Within rev-vdW-DF2//r2SCAN+rVV10, (cyclopentadienyl)tris(dimethylamido)hafnium adsorbed on a full inhibitor layer of acetylacetone (enol) (bound by Hacac + OH* → C5H7O2* + H2O; 3.3 per nm²), less one molecule per cell, on amorphous HfO2 with 6.7 OH per nm² (1.19 nm² cell) (remark: not checked against measurements; one patch of a glass that a learned potential made) is found to have an adsorption energy for molecular (undissociated) adsorption, negative if favorable of -0.64 eV.
Within optB88-vdW//r2SCAN+rVV10, isopropanol adsorbed on methylated amorphous SiO₂ with 2.8 Si-CH₃/nm² and 1.4 OH/nm² (model of SiOCH) (supercell area of 1.45 nm²) (remark: not checked against measurements; one patch of a glass that a learned potential made; the slab may have a lower form) is found to have an adsorption energy for molecular (undissociated) adsorption, negative if favorable of -0.96 eV.
Within rev-vdW-DF2//r2SCAN+rVV10, 1-hexene adsorbed on pristine TiN(100) (supercell area of 1.16 nm²) (remark: not checked against measurements; crowded by its periodic images) is found to have an adsorption energy for molecular (undissociated) adsorption, negative if favorable of -0.69 eV.
Within optB88-vdW//r2SCAN+rVV10, (tert-butylimido)tris(dimethylamido)tantalum adsorbed on non-crystalline Si₃N₄ with 4.3 surface NH₂ and 4.3 surface NH per square nanometer (supercell area of 1.16 nm²) (remark: not checked against measurements; crowded by its periodic images; one patch of a glass that a learned potential made; the slab has a lower form) is found to have an adsorption energy for molecular (undissociated) adsorption, negative if favorable of -1.35 eV.
Within r2SCAN+rVV10, MoCl5 adsorbed on a full inhibitor layer of pivalic acid (bound by tBuCOOH → C5H9O* + O* + ½ H2; 2.6 per nm²) on bare Mo(110) (1.54 nm² cell) (remark: not checked against measurements; it binds more strongly between the inhibitors; the adsorbed precursor is ionized, so this holds only at about one per cell) is found to have an adsorption energy for molecular (undissociated) adsorption, negative if favorable of -1.14 eV.
Within r2SCAN+rVV10, tricarbonyl(trimethylenemethane)ruthenium adsorbed on a full inhibitor layer of bis(dimethylamino)dimethylsilane (bound by SiMe2(NMe2)2 → SiC6H17N2* + ½ H2; 1.9 per nm²), less one molecule per cell, on clean (0001) surface of ruthenium (supercell area of 1.57 nm²) (remark: not checked against measurements) is found to have an adsorption energy for molecular (undissociated) adsorption, negative if favorable of -3.38 eV.
(diisopropylamino)silane adsorbed on a full inhibitor layer of butanethiol (bound by BuSH → C4H9* + S* + ½ H2; 2.7 per nm²) on clean (110) surface of tungsten (supercell area of 1.48 nm²) was studied in rev-vdW-DF2//r2SCAN+rVV10 (remark: not checked against measurements; the inhibitors move aside, over an unknown barrier), where its adsorption energy for molecular (undissociated) adsorption, negative if favorable equals -1.18 eV.
1-hexyne adsorbed on amorphous Al₂O₃ with 7.2 OH/nm² (supercell area of 1.11 nm²) was studied in optB88-vdW//r2SCAN+rVV10 (remark: not checked against measurements; includes a surface proton's move; one patch of a glass that a learned potential made; the slab has a lower form), where its adsorption energy for molecular (undissociated) adsorption, negative if favorable equals -0.98 eV.
(dimethylamino)trimethylsilane adsorbed on clean (111) surface of iridium (supercell area of 1.02 nm²) was studied in RPBE//r2SCAN+rVV10 (remark: not checked against measurements), where its adsorption energy for molecular (undissociated) adsorption, negative if favorable equals 0.67 eV.
MoCl5 adsorbed on a full inhibitor layer of ethanol (bound by EtOH → C2H5O* + ½ H2; 4.7 per nm²) on clean (111) surface of copper (supercell area of 1.48 nm²) was studied in r2SCAN+rVV10 (remark: not checked against measurements; the inhibitors move aside, over an unknown barrier), where its adsorption energy for molecular (undissociated) adsorption, negative if favorable equals -3.30 eV.
Tricarbonyl(1,3-cyclohexadiene)ruthenium adsorbed on amorphous MoO₃ with 4.1 × 10¹⁴ OH/cm² (model of Mo native oxide) (supercell area of 1.46 nm²) was studied in HSE06-D3(BJ)//r2SCAN+rVV10 (remark: not checked against measurements; an electron probably moves on adsorption; one patch of a glass that a learned potential made), where its adsorption energy for molecular (undissociated) adsorption, negative if favorable equals -0.88 eV.
MoCl5 adsorbed on a full inhibitor layer of acetic acid (bound by AcOH → C2H3O2* + H*; 3.2 per nm²), less one molecule per cell, on pristine C54-TiSi₂(001) (supercell area of 1.57 nm²) was studied in r2SCAN+rVV10 (remark: not checked against measurements; the slab has a lower form), where its adsorption energy for molecular (undissociated) adsorption, negative if favorable equals -4.09 eV.